First-principles data

crystal	symmetry	system	theory	remark	result
BaMgCu2	R-3m	-	PBEsol	without LO-TO splitting	highest Γ-point phonon frequency 288 1/cm
Y6ZnSe5	C2/m	neutral Zn-on-Se antisite (site 3 of 3), 36-atom cell	r2SCAN	-	average displacement of first-nearest-neighbor atoms away from the defect site -0.052 angstrom; maximum change in position of a host atom 0.092 angstrom
Lu8O8H7F	R3m	-	PBEsol	-	average electronic part of the relative permittivity 4.874; long-wavelength index of refraction (isotropic average) 2.208; double refraction (n_e − n_o) -0.067
AuCuSi2	P2/m	Au_Si^{0} center, 32-site supercell	PBEsol	-	density of electronic states g(E) within roughly 0.4 eV on either side of the Fermi level 0.235 states/eV per atom
Zr3Ru2Si4	C2/m	(010)-oriented surface, 8.0 Å thick layer	HSE12	-	workfunction 4.30 eV
Pt5NiGeSi2	I-4m2	(100)-oriented surface, 3.9 Å thick layer	vdW-DF2	doubtful: it includes the strain energy of another functional's geometry	surface formation energy 0.94 J m⁻²
V3Zn2N	P4132	(001)-oriented surface, 8.1 Å thick layer	PBEsol	-	workfunction 4.11 eV
Hg3ZnSe2Te2	R3m	(11-20)-oriented surface, 6.6 Å thick layer	PBEsol	-	E_vac − E_VBM 5.17 eV
ScRu2P2	I4/mmm	(100)-oriented surface, 7.9 Å thick layer	r2SCAN-L	doubtful: it includes the strain energy of another functional's geometry	surface formation energy 1.84 J m⁻²
Mg3Y2Au4	P-3m1	(11-20)-oriented surface, 9.5 Å thick layer	r2SCAN+SOC	-	workfunction 3.70 eV
RbLiZnO2	I-4m2	Cd substituting for Li, 1 in 5	vdW-DF2	doubtful: it includes the strain energy of another functional's geometry	energy of substitution 4.23 eV
TaMoSe4	Cm	nanosheet, layer count 1	HSE12s+SOC	doubtful: this k-mesh is coarse for a metal	electron affinity χ 5.31 eV
Ti4RhPd	P4/mmm	Rh_Ti^{0} center (next to 4 Pd, 1 Rh and 9 Ti), vs. pure elements, 54 atoms/cell	mBEEF	doubtful: it includes the strain energy of another functional's geometry	formation energy E_f -0.21 eV
Ir8Pt	I4/mmm	-	HSE12s	-	density of electronic states g(E) within roughly 0.2 eV on either side of the Fermi level 0.792 states/eV per atom
CaCo3Ga2	P6/mmm	Sr_Ca center, substituted fraction x = 1/6	r2SCAN	doubtful	energy of substitution 0.59 eV
HfMoN2	Pnma	(010)-oriented surface, 6.0 Å thick layer	rev-vdW-DF2	-	workfunction 4.03 eV